First-principles data

Task: estimate the r²SCAN result for F on O's site next to Ge on La's site in hexagonal La2O3 (space group P-3m1) (charge 0, on the O site with 4 La at 2.37 to 2.45 Å, atom: O with 1 Ge at 2.06 Å and 5 La at 2.63 to 2.90 Å, 2.1 Å from the defect).
Answer: net Bader charge on O in the ground state -1.40 e and O Bader charge variation ΔQ with respect to the perfect lattice 0.04 e

Q: What does r2SCAN+rVV10 give for the band of the bend of NH bonded to two Si (mixed with the torsion of NH2 bonded to Si; the 3rd highest in wavenumber of 3 such; one mode per cell) at the reacting site before the step N-HfCl3* + NH3 → N-HfCl2(NH2)* + HCl (earlier: HfCl4 binds at N-H and loses Cl as HCl) on β-phase Si3N4 (0001) surface with areal densities of 6.0 NH2/nm² and 6.0 NH/nm² (cell covering 1.5 square nanometres) (remark: such values missed their lab check in r2SCAN+rVV10)?
A: The vibrational frequency in the harmonic approximation is 692 1/cm and the harmonic band position after H → D exchange is 492 1/cm.

Task: estimate the HSE result for O-deficient site (V_O) with added N close to the a-HfO2/a-In2O3 interface (within non-crystalline HfO2, 2.0 Å from interface no. 1) (remark: one site in one model).
Answer: net spin polarization N↑ − N↓ in charge state 0 1 μB, nearest-neighbor distance of the N atom, to Hf, charge state 0 2.158 Å, intrinsic atomic orbital (IAO) partial charge of N in charge state 0 -0.70 e and largest Hirshfeld atomic magnetic moment, on N, in charge state 0 0.73 μB

Task: estimate the r2SCAN molecular dynamics result for the recoil ejection of Cl from the surface of copper (110) (clean starting surface, added chlorine coverage 16.7 nm⁻²) (individual trajectory of chlorine recoiling perpendicularly outward from 2.61 Å below the slab's highest atom, initial kinetic energy 5.866 eV, 2 Cl–Cu bonds to the surface, 0 K, 0.72 nm² cell).
Answer: increase in potential energy at t = 77.76 fs 3.36 eV, increase in potential energy at t = 91.66 fs 3.66 eV, increase in potential energy at t = 110.13 fs 3.86 eV, increase in potential energy at t = 130.1 fs 3.96 eV and increase in potential energy at t = 147.74 fs 3.95 eV

Task: estimate the r²SCAN result for BN (space group P63mc) (wurtzite structure, in shear on (10-10) along [-12-10], other stresses relaxed).
Answer: strain perpendicular to the slip plane at a shear strain of 21% 3.2 %, strain perpendicular to the slip plane at a shear strain of 22.8% 3.6 % and strain perpendicular to the slip plane at a shear strain of 23.6% 3.9 %

Task: estimate the rev-vdW-DF2 result for solid Ga(C8H13O3)3 (C8H13O3 has SMILES CC([O-])=CC(=O)OC(C)(C)C) (molecular crystal, space group P21/c, Z = 4 in the primitive cell, hypothetical structure based on the Al analogue) (remark: this method missed its lab check on differences between like compounds; this functional's sublimation energies depend on the pseudopotentials).
Answer: E_sub (no ZPE or thermal corrections) 162.0 kJ mol⁻¹, enthalpy of sublimation at 298 K, estimated as the static sublimation energy minus 2RT 157.0 kJ mol⁻¹, negative of the intermolecular contribution to the lattice energy (−U_inter) 174.4 kJ mol⁻¹ and energy change on relaxing an isolated molecule from its crystal geometry -12.4 kJ mol⁻¹

Task: estimate the RPBE + harmonic transition-state theory on rescaled rev-vdW-DF2 geometries and vibrations result for inward transport of atomic fluorine at the ZrSi2 (021) facet terminated by silicon (a, b, c with c < a < b, 9.8 atoms of F per nm² adsorbed (6 per cell), weakest-bound atom's move from its most favourable surface site to its most favourable site at most 2.58 Å below the surface, the others remaining on the surface) (remark: not checked against measurements; a whole plane shifted sideways, so it may depend on the slab's size; the saddle leads to a state with another adatom moved).
Answer: log10 k (k in s⁻¹) at 200 °C -29.9, log10 k (k in s⁻¹) at 300 °C -22.5 and log10 k (k in s⁻¹) at 400 °C -17.3

Task: estimate the GGA-PBEsol result for calcium- and tungsten-codoped HfO2, space group Pbcn (No. 60), cation-site fractions 3.12% Ca and 3.12% W (unstressed, disorder represented by a single Hf30CaWO64 quasirandom cell) (remark: not checked against measurements).
Answer: smallest pseudocubic lattice constant 4.906 Å, middle pseudocubic lattice parameter 5.207 Å and longest cell edge in the pseudocubic setting 5.723 Å

Q: What does r²SCAN give for hexagonal CrSi2 (space group P6222, #180) (C40 structure, uniaxial tension along [10-10], all other stress components relaxed)?
A: The transverse strain ε_⊥ orthogonal to [-12-10] and the load under an applied tensile strain of 15% is -3.2 %, the transverse strain ε_⊥ orthogonal to [-12-10] and the load under an applied tensile strain of 16.2% is -3.5 % and the transverse strain ε_⊥ orthogonal to [-12-10] and the load under an applied tensile strain of 17.5% is -3.9 %.

Task: estimate the harmonic transition-state theory on r2SCAN+rVV10//rev-vdW-DF2 result for the conversion of adsorbed CH3OH to adsorbed CH2OH plus adsorbed hydrogen on Ru(10-15) covered beforehand by 2.2 TMM per nm² (1.35 nm² cell, tmm: trimethylenemethane) (remark: the same calculation in rev-vdW-DF2 missed its lab check on clean surfaces' barriers; the layer has a lower arrangement that the search missed; the barrier may be far too high, as the path may not begin at the reactant's lowest pose; counts from the reactant's rearranged layer; the top may be too high, as its layer is in a higher form than the reactant's; the search may have missed a lower arrangement of the layer; any barrier to entering the layer is left out).
Answer: log10 γ (reaction probability per gas-phase collision with the surface, no blocking by the layer, 300 °C) -1.1

Task: estimate the r2SCAN on r2SCAN+rVV10 geometries result for the reaction Al-N + H2 → Al-H + H-N of one molecule with one Al-N bond in vitreous Al3O3N (one representative site: d(Al–N) = 1.85 Å, attacked Al neighbors 2 O + 2 N, leaving N neighbors 4 Al, ∠Al–N–Al = 85°, 107°, 125° from this bond) (remark: barely checked against measurements; a learned potential made the glass; other bonds change too; probably about 0.2 eV too low, to judge by coupled cluster on molecules; the search is unsure in glasses with a metal; the attacked bond doesn't fully break).
Answer: TS energy (relative to the isolated molecule and bare glass) 2.75 eV

Q: What does r2SCAN + harmonic transition-state theory give for interstitial He diffusion in cubic Al (space group Fm-3m, #225) (remark: not checked against measurements; rough, as the barrier is comparable to kT; most of the impurity would be trapped at vacancies, so a measured diffusivity would be lower)?
A: The log10 of the diffusion coefficient in m²/s at 100 °C is -7.7, the log10 of the diffusion coefficient in m²/s at 400 °C is -7.2, the log10 of the diffusion coefficient in m²/s at 800 °C is -6.9, the apparent activation energy of the diffusion coefficient at 400 °C is 0.09 eV and the log₁₀ of the diffusivity prefactor in m²/s at 400 °C is -6.5.